crystal, symmetry, system, functional, result, experimental value
P2O5, I-4, -, G₀W₀@r2SCAN, least direct gap by G0W0 from r2SCAN 9.48 eV; excess of the least direct gap over the band gap by G0W0 from r2SCAN 0.05 eV, -
KCO3, P21212, -, G₀W₀@r2SCAN, least direct gap by G0W0 from r2SCAN 8.96 eV; excess of the least direct gap over the band gap by G0W0 from r2SCAN 0.03 eV, -
K8SrCaW4ReO20(AsO4), P1, -, G₀W₀@r2SCAN, least direct gap by G0W0 from r2SCAN 6.13 eV; excess of the least direct gap over the band gap by G0W0 from r2SCAN 0.00 eV, -
H11N30ReSi18, P1, -, G₀W₀@r2SCAN, least direct gap by G0W0 from r2SCAN 3.58 eV; excess of the least direct gap over the band gap by G0W0 from r2SCAN 0.03 eV, -
Cs5Li3Al6TiF30, Cm, start: r²SCAN, G₀W₀@r2SCAN, least direct gap by G0W0 from r2SCAN 10.04 eV; excess of the least direct gap over the band gap by G0W0 from r2SCAN 0.00 eV, -
F12H2LiNaTi2, C2/c, -, G₀W₀@r2SCAN, least direct gap by G0W0 from r2SCAN 9.26 eV; excess of the least direct gap over the band gap by G0W0 from r2SCAN 0.00 eV, -
BBa2F22V3, R3, start: r²SCAN, G₀W₀@r2SCAN, least direct gap by G0W0 from r2SCAN 8.04 eV; excess of the least direct gap over the band gap by G0W0 from r2SCAN 0.00 eV, -
AlO4W, P21/m, -, G₀W₀@r2SCAN, least direct gap by G0W0 from r2SCAN 3.13 eV; excess of the least direct gap over the band gap by G0W0 from r2SCAN 0.00 eV, -
AgInS2, R-3m, -, G₀W₀@r2SCAN, least direct gap by G0W0 from r2SCAN 0.88 eV; excess of the least direct gap over the band gap by G0W0 from r2SCAN 0.05 eV, "AgInS2 (chalcopyrite, I-42d): band gap = 1.9 eV"
Rb2W2O3(O2)4·3H2O, P-1, -, G₀W₀@r2SCAN, least direct gap by G0W0 from r2SCAN 6.28 eV; excess of the least direct gap over the band gap by G0W0 from r2SCAN 0.01 eV, -
monoclinic Y2O3, C2/m, start: r²SCAN, G₀W₀@r2SCAN, least direct gap by G0W0 from r2SCAN 6.47 eV; excess of the least direct gap over the band gap by G0W0 from r2SCAN 0.22 eV, Y2O3 (Ia-3): band gap = 5.8 eV
OZn, P63/mmc, start: r²SCAN, G₀W₀@r2SCAN, least direct gap by G0W0 from r2SCAN 2.41 eV, OZn (P63mc): band gap = 3.44 eV
GeH6N2S6Zn, I212121, start: r²SCAN, G₀W₀@r2SCAN, least direct gap by G0W0 from r2SCAN 5.21 eV; excess of the least direct gap over the band gap by G0W0 from r2SCAN 0.11 eV, -
defect chalcopyrite CdGa2Te4, -, start: r²SCAN, G₀W₀@r2SCAN, least direct gap by G0W0 from r2SCAN 2.19 eV; excess of the least direct gap over the band gap by G0W0 from r2SCAN 0.00 eV, -
F12KLi3Ti2, R-3c, start: r²SCAN, G₀W₀@r2SCAN, least direct gap by G0W0 from r2SCAN 9.91 eV; excess of the least direct gap over the band gap by G0W0 from r2SCAN 0.02 eV, -
O9Sb2Sr4, P21/c, -, G₀W₀@r2SCAN, least direct gap by G0W0 from r2SCAN 4.53 eV; excess of the least direct gap over the band gap by G0W0 from r2SCAN 0.08 eV, -